Task: estimate the SCAN result for Cu3Pt2 (No. 123).
Answer: average DOS within approximately ±0.4 eV of the Fermi level 0.717 states/eV per atom

Task: estimate the HSE06 result for a neutral carbon vacancy (Vac_{C}) (site 3 of 3) in monoclinic V6C5 (No. 12) (33-atom host supercell).
Answer: average DOS within approximately ±0.4 eV of the Fermi level 0.398 states/eV per atom

Q: What does r²SCAN give for Mg2Sc2Au3Zn (P-4m2)?
A: The average DOS within approximately ±0.4 eV of the Fermi level is 0.463 states/eV per atom.

Task: estimate the LDA result for Fe6MgP4 (No. 187) (remark: doubtful: the average over energy may be far from the value at the Fermi level itself, and can even change the other way).
Answer: average DOS within approximately ±0.4 eV of the Fermi level 1.034 states/eV per atom

Task: estimate the rev-vdW-DF2 result for PtNiAl3 (P3m1).
Answer: average DOS within approximately ±0.4 eV of the Fermi level 0.240 states/eV per atom

Task: estimate the r²SCAN result for a neutral Se vacancy in Ga3Se4 (P-43m) (28-atom cell).
Answer: average DOS within approximately ±0.4 eV of the Fermi level 0.029 states/eV per atom

Task: estimate the r²SCAN result for Mo substituting for Zr in Zr2Zn3In3 (Pmmm) (1 in 8).
Answer: average DOS within approximately ±0.4 eV of the Fermi level 0.277 states/eV per atom

Q: What does PBEsol give for ordered Hf0.5Ti1.5Ga (No. 26)?
A: The average DOS within approximately ±0.4 eV of the Fermi level is 1.159 states/eV per atom, the Hill shear modulus is 54.59 GPa, the VRH-averaged elastic modulus E is 143.3 GPa, the ν_H is 0.313, the speed of sound (longitudinal, polycrystalline) is 5.162 km s⁻¹ and the shear sound speed (polycrystalline) is 2.695 km s⁻¹.

Task: estimate the PBEsol result for ordered TiNiGe0.75Si0.25 (No. 6).
Answer: average DOS within approximately ±0.4 eV of the Fermi level 0.538 states/eV per atom

Q: What does PBEsol give for a titanium substitutional on niobium (Ti_{Nb}) in CuRuNb (No. 107) (substituted fraction x = 1/9)?
A: The average DOS within approximately ±0.4 eV of the Fermi level is 0.627 states/eV per atom.

Q: What does mBEEF give for a neutral native scandium interstitial (Sc_{i}) in Sc3O (No. 193) (24-atom host supercell)?
A: The average DOS within approximately ±0.4 eV of the Fermi level is 0.851 states/eV per atom.

Q: What does r²SCAN give for Ir13AuRh2 (Cm) (close pair)?
A: The average DOS within approximately ±0.4 eV of the Fermi level is 0.938 states/eV per atom.

Task: estimate the HSE06 result for ordered Ge1.75Si0.25C (No. 156).
Answer: average DOS within approximately ±0.4 eV of the Fermi level 0.133 states/eV per atom

Q: What does r2SCAN+SOC give for Zr4PdPt3In8 (I4/mmm)?
A: The average DOS within approximately ±0.4 eV of the Fermi level is 0.424 states/eV per atom.

Q: What does HSE06 give for SnCuAg2S4 (No. 82)?
A: The average DOS within approximately ±0.4 eV of the Fermi level is 0.498 states/eV per atom.

Q: What does HSE06 give for a palladium substitutional on gold (Pd_{Au}) (next to 6 Al and 3 Sc) in AlAuSc (No. 190) (substituted fraction x = 1/12) (remark: doubtful: the cells may differ in a second way, such as a distortion that only some of them made, so their differences needn't come from the stated change)?
A: The average DOS within approximately ±0.4 eV of the Fermi level is 0.214 states/eV per atom.

Task: estimate the HSE06 result for a neutral Ge vacancy (site 2 of 4) in SnGe7C2 (I-4m2) (50-atom cell).
Answer: average DOS within approximately ±0.4 eV of the Fermi level 0.198 states/eV per atom

Task: estimate the HSEsol result for Ta3Sn (Pm-3n).
Answer: average DOS within approximately ±0.4 eV of the Fermi level 0.818 states/eV per atom

Task: estimate the AM05 result for neutral hydrogen at an interstitial site (H_{i}) in Ti2MnO4 (No. 141) (28-atom host supercell).
Answer: average DOS within approximately ±0.4 eV of the Fermi level 0.445 states/eV per atom, spin polarization near the Fermi level -30.41 %, total magnetization of the cell 14.83 μ_B and maximum local spin moment 4.115 μ_B

Q: What does MS-B86bl give for a neutral lanthanum vacancy (V_{La}) in Al2LaBaO6 (No. 225) (40-atom host supercell)?
A: The average DOS within approximately ±0.4 eV of the Fermi level is 0.749 states/eV per atom.

Task: estimate the vdW-DF result for Pt2La7Te2 (No. 44).
Answer: average DOS within approximately ±0.4 eV of the Fermi level 1.140 states/eV per atom

Task: estimate the HSE06 result for ordered Hf0.5Ti0.5Zr2N (No. 12).
Answer: average DOS within approximately ±0.4 eV of the Fermi level 0.392 states/eV per atom

Task: estimate the r²SCAN result for an oxygen substitutional on nitrogen (O_{N}) in InCo2FeN (No. 123) (substituted fraction x = 1/6).
Answer: average DOS within approximately ±0.4 eV of the Fermi level 0.487 states/eV per atom, spin polarization near the Fermi level -52.83 %, total magnetization of the cell 26.12 μ_B and maximum local spin moment 2.296 μ_B

Q: What does OFR2 give for InPdMg5 (No. 123)?
A: The average DOS within approximately ±0.4 eV of the Fermi level is 0.350 states/eV per atom.